Calculated properties

compound; symmetry; method; result
Li2TlMnBr6; R-3; r2SCAN+U+rVV10; mean atomic spin moment of manganese including its induced spin density 5 μB
Ni₄RuZn₅; Pmmm, #47; DFT (r2SCAN); "avg. Bader charge (Ni) -0.22 e; avg. Bader charge (Ru) -0.33 e; avg. Bader charge (Zn) 0.24 e"
K₂NaMnF₆; I4/mmm, #139; r2SCAN+U; "Curie point T_c 0.58 K; T_ord (mean field) 1.2 K; paramagnetic Curie–Weiss temperature 1.2 K; spin-wave bandwidth 0.60 meV; quadratic spin-wave dispersion coefficient 0.41 meV Å²; micromagnetic exchange stiffness 0.00 pJ/m"
Cs₂ZrMo₃O₁₂; C2/c, #15; DFT (r2SCAN); "modulus of the zirconium nuclear quadrupole coupling e²Qq/h 15.4 MHz; highest nuclear quadrupole resonance frequency of zirconium 4.12 MHz"
TlScCl₄; P2/c, #13; r2SCAN+rVV10; formation energy per atom -2.06 eV per atom
TiMnNiGa; F4̄3m, #216; DFT (r2SCAN); "ω_p 1.96 eV; Fermi velocity v_F (rms) 1.39 ×10⁵ m/s; resistivity–mean free path product (ρλ) 19.7 ×10⁻¹⁶ Ω m²"
ordered Ca₃Sb₁.₅As₀.₅; P2₁/c, #14; r2SCAN+rVV10; "K/μ 2.44; longitudinal wave speed c_L 4.02 km/s; S-wave velocity V_S 2.07 km/s; mean sound speed 2.32 km/s; Debye temperature θ_D 215 K; minimum lattice thermal conductivity 0.44 W/mK"
NaCuRhF₆; P4₂nm, #102; r2SCAN+U; "max. atomic-sphere spin moment m_s 0.81 μB; energy difference E_non-AM − E_AM between the most stable non-altermagnetic and altermagnetic orders -0.8 meV per magnetic atom"
Pa2O2Se2S; R-3m; r2SCAN+rVV10 shifted to the HSE06 gap; "computed absorption threshold measured from the band-gap energy 0.13 eV; photon energy at which the direct absorption coefficient reaches 10 μm⁻¹ 1.88 eV; direct-transition absorption coefficient α(589 nm) 20 per μm; ideal PCE at 0.5 μm absorber thickness (direct transitions only) 29.8 %"
Ti₂Co₂IrPtAl₂; P4̄m2, #115; DFT (r2SCAN); "d ln M/d ln V 0.75; incompressibility K 199 GPa"
NiTa₈Se₈; Pnma, #62; DFT (r2SCAN); "Bader volume averaged over Ni sites 14.7 Å³; Bader volume averaged over Ta sites 15.1 Å³; Bader volume averaged over Se sites 24.9 Å³"
MgZn(TeO₃)₂; C2/c, #15; DFT (r2SCAN); "energy above the hull (EAH) 81 meV per atom; cohesive energy E_c 4.02 eV per atom; calculated density 5.10 g/cm³; ΔH_f (incl. SOC) -1.536 eV per atom"